1. tetragonal ZnSn$_3$O$_4$ [P4mm]: PBEsol directional harmonic mean hole mass ⟨1/m$_h$*⟩⁻¹ 0.848 mₑ
2. rhombohedral Zr$_2$Si$_3$C$_5$ [R3m]: r2SCAN directional harmonic mean hole mass ⟨1/m$_h$*⟩⁻¹ 0.239 mₑ
3. monoclinic Mg$_6$SnZnSe$_8$ [C2/m]: PBE (remark: doubtful: the gap is so narrow that the bands may be inverted) directional harmonic mean hole mass ⟨1/m$_h$*⟩⁻¹ 0.578 mₑ
4. InAl4BN6 [P3m1]: PBE directional harmonic mean hole mass ⟨1/m$_h$*⟩⁻¹ 0.787 mₑ
5. alpha-Sr$_3$P$_2$O$_8$: LDA directional harmonic mean hole mass ⟨1/m$_h$*⟩⁻¹ 1.824 mₑ
6. cubic Hf$_3$ZrO$_8$ [Pm$\bar{3}$m]: PBE+U directional harmonic mean hole mass ⟨1/m$_h$*⟩⁻¹ 0.719 mₑ
7. beta-bismuth monoiodide: PBE+D3(BJ) (remark: doubtful) directional harmonic mean hole mass ⟨1/m$_h$*⟩⁻¹ 0.629 mₑ
8. orthorhombic GaAl$_4$P$_5$ [Imm2], -0.5% uniaxial deformation along [010]: PBE directional harmonic mean hole mass ⟨1/m$_h$*⟩⁻¹ 0.320 mₑ, energy difference ΔE with respect to the unstrained lattice 0.207 meV per atom, uniaxial stress σ (positive in tension) -0.632 GPa
9. trigonal Ga$_3$AlN$_4$ [P3m1], -1.6% uniaxial deformation along [0001]: PBEsol+D3 directional harmonic mean hole mass ⟨1/m$_h$*⟩⁻¹ 0.489 mₑ, energy difference ΔE with respect to the unstrained lattice 3.008 meV per atom, uniaxial stress σ (positive in tension) -5.525 GPa
10. rhombohedral SrAl$_2$B$_2$S$_7$ [R32]: PBEsol (remark: doubtful) directional harmonic mean hole mass ⟨1/m$_h$*⟩⁻¹ 3.724 mₑ
11. orthorhombic WMo$_3$Se$_2$Te$_6$ [Imm2], strained +2.25% in shear between [001] and [100]: r²SCAN+rVV10 (remark: doubtful) directional harmonic mean hole mass ⟨1/m$_h$*⟩⁻¹ 0.733 mₑ
12. Mg4As2Te [P-6m2]: r2SCAN directional harmonic mean hole mass ⟨1/m$_h$*⟩⁻¹ 0.517 mₑ
13. W4Se3Te5 [P3m1], -0.8% biaxial strain in the (0001) plane: rev-vdW-DF2 directional harmonic mean hole mass ⟨1/m$_h$*⟩⁻¹ 1.920 mₑ, energy difference ΔE with respect to the unstrained lattice 1.754 meV per atom, average in-plane normal stress (+ tensile, − compressive) -1.464 GPa
14. trigonal In$_3$Al$_3$PAs$_5$ [P3m1]: LDA directional harmonic mean hole mass ⟨1/m$_h$*⟩⁻¹ 0.131 mₑ
15. LiAuCo2O4 [C2/m]: RPBE (remark: doubtful) directional harmonic mean hole mass ⟨1/m$_h$*⟩⁻¹ 1.080 mₑ
16. tetragonal AuCuCl$_2$ [P4/mmm]: PBE (remark: doubtful: the gap is so narrow that the bands may be inverted) directional harmonic mean hole mass ⟨1/m$_h$*⟩⁻¹ 1.245 mₑ